r2SCAN+rVV10 run on isolated slab of 6 cation layers cleaved from bulk rutile GeO2 (P42/mnm) along the (100) plane, 2×2 cell, with 5 H2O taken up on each face per 51 Å² cell (remark: not checked against measurements) finished: layer-resolved ECoN averaged over both slab faces, cation layer 1 from the surface = 5.9, layer-resolved ECoN averaged over both slab faces, cation layer 2 from the surface = 6.0, layer-resolved ECoN averaged over both slab faces, cation layer 3 from the surface = 6.0
r2SCAN+rVV10 run on a free-standing (110) film of 12 cation layers cut from anatase (I41/amd) TiO2, with 3 H2O taken up on each face per 25 Å² cell (remark: not checked against measurements; some molecules are loosely bound and turn easily; sensitive to the arrangement of H) finished: CN_eff (cation layer 1 from the higher-E_vac side) = 5.4, CN_eff (cation layer 2 from the higher-E_vac side) = 5.9, CN_eff (cation layer 3 from the higher-E_vac side) = 6.0, CN_eff (cation layer 4 from the higher-E_vac side) = 6.0, CN_eff (cation layer 5 from the higher-E_vac side) = 6.0, CN_eff (cation layer 6 from the higher-E_vac side) = 6.0
r2SCAN+rVV10 run on vacuum-separated HfO2 (001) slab containing 2 cation planes and constructed from the tetragonal structure (space group P42/nmc), indexed on a 3.6 × 3.6 × 5.2 Å cell, with 2 H2O taken up on each face per 25 Å² cell (remark: not checked against measurements; it may have no barrier to the lower form; sensitive to the arrangement of H; only metastable) finished: CN_eff (cation layer 1 from the higher-E_vac side) = 7.6, CN_eff (cation layer 2 from the higher-E_vac side) = 7.0